Computed values

crystal & symmetry & case & method & remark & result \\
\hline
the reaction CO2* → CO* + O* on Mo/N-terminated β-Mo2N(001) & - & - & harmonic transition-state theory on r2SCAN+rVV10//rev-vdW-DF2 & the same calculation in rev-vdW-DF2 missed its lab check on barriers; the barrier may be too low, as DFT didn't follow the whole path & log₁₀ of the forward rate constant kf (s⁻¹) at 200 °C 6.3; log₁₀ of the forward rate constant kf (s⁻¹) at 300 °C 7.5; log₁₀ of the forward rate constant kf (s⁻¹) at 400 °C 8.3; log10 of the reverse rate coefficient in s⁻¹ per surface site at 300 °C, for unit coverages of the reacting species 5.4; base-10 logarithm of the reactive sticking coefficient at 300 °C 0.0 \\
GeH2 + Br⁻ channel of DEA to gaseous GeH2Br & - & - & ωB97M-V//ωB97X-D3(BJ) & not checked against measurements & Eth (thermochemical, 0 K) -0.90 eV \\
a-Al2O3 on a-InGaZnO4 & - & In atom (bonded to 4 O at 2.07 to 2.29 Å and 1 N at 2.14 Å; bonded to the added N; 1.1 Å into the amorphous InGaZnO4 from the interface) at an O vacancy with added N (charge -1; 2.5 Å into the amorphous InGaZnO4 from the interface) in a stack & HSE06 & one small model of the interface; includes a wider rearrangement of the stack & net charge on In from ground-state IAO population analysis 1.18 e \\
Pb2ZrTiO6 & R3m & point defect Sn_Pb, Wyckoff site 3a, coordination number 9 with O ligands, mean distance 2.77 Å, each chemical potential equal to the energy per atom of the pure element & HSE06 & not checked against measurements & E_form (EF at midgap) 0.15 eV; defect charge state q (EF at midgap) 0.00 e; formation energy (charge +2, Fermi level at VBM) -2.40 eV; formation energy (charge 0, Fermi level at VBM) 0.15 eV \\
the gas-phase reaction MoCl5(hmds) → MoCl5 + hmds & - & hmds: bis(trimethylsilyl)amido & a collision-limit estimate on r2SCAN-D4//PBE0-D3(BJ) & not checked against measurements & log10 of the upper-bound first-order rate constant (s⁻¹) in the high-pressure limit at 200 °C 5.9; log10 of the upper-bound first-order rate constant (s⁻¹) in the high-pressure limit at 300 °C 8.7; log10 of the upper-bound first-order rate constant (s⁻¹) in the high-pressure limit at 400 °C 10.6 \\
amorphous SiO2 surface bearing 4.1 OH per square nanometer & - & etch step (*O)2SiF2 + PF5(g) → (*O)SiF3 + *OPF4 (PF5 breaking the Si-O back bond; once the site has reacted with 1 HF), reacting Si: initial d(Si-F) = 1.57, 1.58 Å, d(Si-O) = 1.59, 1.61 Å, 1.59 Å bond broken, 1.45 nm² supercell & transition-state theory on r2SCAN+rVV10 & this method missed its lab check on barriers; one patch of a glass that a learned potential made; one site of one small amorphous model; the surface is metastable, as it has a lower form & log10 of the reaction rate per free site in s⁻¹ from the gas phase at 1 Torr and 25 °C -12.9; log10 of the reaction rate per free site in s⁻¹ from the gas phase at 1 Torr and 250 °C -7.5; log10 of the reaction rate per free site in s⁻¹ from the gas phase at 1 Torr and 600 °C -4.4; log10(k/s⁻¹) for barrier crossing from the adsorbed state at 25 °C -10.3; log10(k/s⁻¹) for barrier crossing from the adsorbed state at 250 °C -1.3; log10(k/s⁻¹) for barrier crossing from the adsorbed state at 600 °C 3.5 \\
gas-phase ion-pair formation e⁻ + GaMe2(OtBu) → GaMe2⁺ + OtBu⁻ + e⁻ & - & - & r2SCAN-D4//ωB97X-D3(BJ) & not checked against measurements & Eth (thermochemical, 0 K) 8.21 eV \\
amorphous indium gallium oxide with an atomic In:Ga ratio of 1:5 & - & O atom (bonded to 1 In and 3 Ga; 2.61 Å from the defect) at an O vacancy holding one H (charge +1; as H on metal; the missing O was bonded to 1 In and 2 Ga; nearest metals Ga at 1.8 Å, In at 2.2 Å, Ga at 2.3 Å, Ga at 3.4 Å and Ga at 3.7 Å) & r²SCAN & not checked against measurements; a learned potential made the glass; without the cell's charged background, about 0.2 eV higher per unit of positive charge; with the core hole its sign may differ & initial-state contribution to the O 1s binding energy shift from the average over O atoms in the defect-free film 0.30 eV; ΔEB(O 1s, initial state) with respect to the same site in the defect-free cell 0.28 eV \\
the gas-phase ion-pair formation e⁻ + nPrCOOH → nPr⁺ (rearranged) + HOCO⁻ + e⁻ & - & parent molecule: butyric acid & r2SCAN-D4//ωB97X-D3(BJ) & not checked against measurements & Eth (thermochemical, 0 K) 9.68 eV \\
H/Si(001)-(2×1) & - & reaction H* + H* → H2(g) (recombinative desorption) at neighbouring atoms of two dimers in one row (Si-H and Sn-H), slab model with a 2.36 nm² lateral cell & r2SCAN+rVV10 & - & ZPE contribution to the activation energy -0.05 eV; change in zero-point energy on reaction to the separated products -0.13 eV \\
chlorine at the coincidence-lattice interface of iridium (111) with the oxygen-terminated (0001) face of α-quartz SiO2 & - & solute occupying the most open Ir site, one per 0.83 nm², surface cells matched 13:4, rotated by 13.9°, SiO2 strained -0.4% and -0.4% & r²SCAN & not checked against measurements; an idealized interface, with no sites tried inside the SiO2; the partner has distorted; the solute relaxes over 1 Å off that site & energy change on moving the solute from a substitutional site in bulk Ir to the segregation site -4.38 eV \\
decomposition of adsorbed Mo(C6H6)(CO) to adsorbed Mo(C6H6) and adsorbed CO on the Mo(110) surface & - & - & harmonic transition-state theory on rev-vdW-DF2 & this method missed its lab check on barriers; close to its periodic image, so may depend on the cell's size; an earlier saddle may be higher & log₁₀ of the forward rate constant kf (s⁻¹) at 200 °C 6.3; log₁₀ of the forward rate constant kf (s⁻¹) at 300 °C 7.6; log₁₀ of the forward rate constant kf (s⁻¹) at 400 °C 8.5 \\